First-principles data

At the r²SCAN+U level, Mn3Nb6O11 (P-3m1) shows a ρ of 6.08 g/cc and an E_hull (compound itself excluded from the hull) of -39 meV per atom.
At the r2SCAN level, CrCo6Ga5 (Cmmm) shows a ρ of 8.96 g/cc, an E_hull (compound itself excluded from the hull) of 20 meV per atom, a cohesive energy (E_coh) of 3.97 eV per atom and a N(E_F) of 0.41 per eV per atom.
At the Meep, on r²SCAN+U with the gap of HSE06 level, Ti2VO5 (C2/c) shows a wire-grid polarizer extinction ratio at 248 nm of 17.4 dB and a transmission of the wire grid at 248 nm of 55 %.
At the r2SCAN level, Hf3AlO (Cmcm) shows an ω_p,mid/ω_p,max (principal values) of 0.70, a solar absorptivity of a planar surface of 46 %, a daylight transmittance at a film thickness of 200 nm of 0.00 %, a plasmonic FOM (−Re ε/Im ε) at 555 nm of 0.00, a reflectance at 555 nm of 49 % and a polarization contrast in reflectance at 555 nm of 7 points.
According to r2SCAN, CsCl-type LiMg has a net magnetization of 0.00 μB/atom.
At the HSE06, with r²SCAN's spin-orbit correction and a shift set by hand level, Mg2ZnTe3 (Cc) (wavelength: 355, thickness: 2000, diameter: 80, bias: 5, gap: HSE06, bands: semilocal, shift: 0.58) (remark: with an input set by hand) shows a calculated absorber energy bandgap (E_g) in the photodiode of 3.26 eV.
At the HSE06 level, Ag4O3 (I41/amd) shows a V/N of 16.2 Å³ per atom.
According to r2SCAN, scheelite hafnium germanate has a maximum phonon frequency ω_max at the Gamma point (no NAC) of 800 cm^-1, a position of the strongest Raman peak between 120 and 400 cm⁻¹ of 386 cm^-1, a differential Raman cross-section per unit volume of the most intense peak between 120 and 400 cm⁻¹ of 79.7 10⁻⁹ per cm and steradian, an area of the dominant Raman band in the 120–400 cm⁻¹ window normalised to the whole-spectrum area of 20 % and a combined scattering efficiency of all Raman peaks from 120 to 400 cm⁻¹ (longitudinal optical phonons omitted) of 140.7 10⁻⁹ per cm and steradian.
According to HSE06+D3, CsCOF3 (P21/c) has a V/N of 18.0 Å³ per atom.
According to r²SCAN, from the Fermi surface, Sr5Rh14B10 (Fmmm) has a mean intraband plasma frequency of 2.45 eV.
According to r²SCAN+rVV10, NbICl3 (Immm) has a ρ of 3.82 g/cc, an E_hull (compound itself excluded from the hull) of 14 meV per atom and a cohesive energy (E_coh) of 3.76 eV per atom.
At the r²SCAN+rVV10 level, Au4HgIn3 (Pmm2) shows a shear modulus of elasticity of 14 GPa and an elastic modulus (E) of 39 GPa.